Ti3Sn5S12 (Pm) by r2SCAN+rVV10 => E_f -1.0 eV/atom